Cu(111) slab, initially bare, with O surface coverage of 1.5 atoms per square nanometre, 0.66 nm² cell by r2SCAN+rVV10 (remark: from a provisional projection) => average ICOHP(O–Cu) (added O at fcc site, bound to 3 Cu) -2.50 eV, average O-Cu bond order (ICOBI) for added O at an fcc hollow site bonded to 3 Cu 0.30